First-principles data

When orthorhombic tridymite (SiO₂) (space group C222₁, #20) ((100) in-plane biaxial strain of +1%) is calculated with PBEsol, the energy relative to the unstrained cell is 0.799 meV/atom and the mean in-plane stress, positive in tension is 0.817 GPa.
When ordered Sc₀.₂₅In₀.₂₅Al₀.₅N (space group C2/m, #12) ((100) in-plane biaxial strain of +0.8%) is calculated with r2SCAN, the energy relative to the unstrained cell is 2.060 meV/atom and the mean in-plane stress, positive in tension is 4.330 GPa.
We ran r2SCAN on chalcopyrite CdSiAs₂ (space group I4̄2d, #122) ((100) in-plane biaxial strain of -1%) and found that its energy relative to the unstrained cell is 1.515 meV/atom and its mean in-plane stress, positive in tension is -1.025 GPa.
When K4InI3Br2 (space group C2/m) (+3% uniaxial strain along [010], other dimensions held) is calculated with PBEsol, the energy relative to the unstrained cell is 3.328 meV/atom and the uniaxial stress, positive in tension is 0.838 GPa.
When InS (space group R3m, #160) ((0001) in-plane biaxial strain of -3.6%) is calculated with PET-MAD-S 1.6+D3(BJ) (machine-learned potential), the energy relative to the unstrained cell is 25.68 meV/atom and the mean in-plane stress, positive in tension is -4.608 GPa.
We ran r2SCAN on NaBrF₂ (space group P6₃/mmc, #194) (uniaxial strain ∥ [0001]: -1.5%, transverse dimensions constant) and found that its energy relative to the unstrained cell is 0.958 meV/atom and its uniaxial stress, positive in tension is -1.140 GPa.
When orthorhombic SrCuO₂ (biaxially strained by -3% in the (010) plane, cell otherwise fixed) is calculated with r2SCAN, the energy relative to the unstrained cell is 18.56 meV/atom and the mean in-plane stress, positive in tension is -7.527 GPa.
When MgInAlO₄ (space group R3m, #160) (-1% uniaxial strain parallel to [0001]) is calculated with MACE-MPA-0 (machine-learned potential), the energy relative to the unstrained cell is 0.710 meV/atom and the uniaxial stress, positive in tension is -1.964 GPa.
When La₂Y₂O₄TeSe (space group Amm2, #38) ((001) in-plane biaxial strain of +1%) is calculated with MACE-MPA-0+D3(BJ) (machine-learned potential), the energy relative to the unstrained cell is 2.298 meV/atom and the mean in-plane stress, positive in tension is 1.853 GPa.
We ran r2SCAN on ordered BaS₀.₂₅Se₀.₇₅ (space group Cmmm, #65) ((100) in-plane biaxial strain of -2.4%) and found that its energy relative to the unstrained cell is 10.38 meV/atom and its mean in-plane stress, positive in tension is -1.998 GPa.
When ordered Ba₀.₅Sr₀.₅Ag₂GeSi (space group Amm2, #38) ((001) in-plane biaxial strain of +3%) is calculated with HSE06 (remark: doubtful), the energy relative to the unstrained cell is 11.89 meV/atom.
We ran r2SCAN on akimotoite (MgSiO3) (space group R-3) (+4.5% uniaxial strain along [0001], other dimensions held) and found that its energy relative to the unstrained cell is 18.82 meV/atom and its uniaxial stress, positive in tension is 15.20 GPa.
We ran GFN1-xTB (tight binding) on InAlP2 (space group I-42d) (+3% biaxial strain in the (001) plane, other dimensions held) and found that its energy relative to the unstrained cell is 18.82 meV/atom and its mean in-plane stress, positive in tension is 3.958 GPa.
When ordered In₀.₅Ga₀.₂₅Al₀.₂₅N (space group P4̄2m, #111) (biaxially strained by -3% in the (001) plane, cell otherwise fixed) is calculated with r2SCAN, the energy relative to the unstrained cell is 29.74 meV/atom and the mean in-plane stress, positive in tension is -12.54 GPa.
When Rb₂PdH₆ (space group Fm3̄m, #225) (-1.6% uniaxial strain parallel to [110]) is calculated with PET-OMat-S+D3(BJ) (machine-learned potential), the energy relative to the unstrained cell is 0.248 meV/atom and the uniaxial stress, positive in tension is -0.307 GPa.
We ran PBEsol on Ga₅AlP₂As₄ (space group R3, #146) (+1.2% uniaxial strain parallel to [11̄00]) and found that its energy relative to the unstrained cell is 1.147 meV/atom and its uniaxial stress, positive in tension is 1.396 GPa.